| crystal | case | theory | remark | onset of the O K-edge absorption (where the cross-section reaches 0.25 Mb) [eV] | centroid of the O K-edge absorption (over 528 to 548 eV) [eV] | peak energy of the O K-edge absorption (1st of 2 peaks) [eV] | peak energy of the O K-edge absorption (2nd of 2 peaks) [eV] |
|---|---|---|---|---|---|---|---|
| amorphous InGaZnO4 of low density (5.24 g/cm³) | O atom (of a hydroxyl; neighbours Zn at 1.91 Å (which has 3 O), Zn at 1.95 Å (4 O); H at 0.968 Å; 0.97 Å from the defect) at interstitial H (charge +1; as a hydroxyl; nearest metals Zn at 2.5 Å, Zn at 2.6 Å, Ga at 3.3 Å, Zn at 3.4 Å and In at 3.4 Å), 1 eV broadening, energy scale calibrated to ZnO's measured peak | r2SCAN with a full core hole | such values missed their lab check; a learned potential made the glass; includes a lasting rearrangement of the glass | 533.33 | 539.28 | 536.3 | 540.9 |
| indium zinc oxide (amorphous, 2 In per 1 Zn) | O atom (of a hydroxyl; neighbours Zn at 2.02 Å (which has 4 O), Zn at 2.09 Å (4 O), In at 2.33 Å (6 O); H at 0.967 Å; 0.97 Å from the defect) at interstitial H (charge +1; as a hydroxyl; nearest metals Zn at 2.4 Å, Zn at 2.5 Å, Zn at 2.5 Å, In at 2.8 Å and Zn at 2.9 Å), 1 eV broadening, energy scale calibrated to ZnO's measured peak | LAK with a full core hole on r2SCAN geometries | such values missed their lab check; a learned potential made the glass | 532.69 | 539.03 | 537.0 | 538.9 |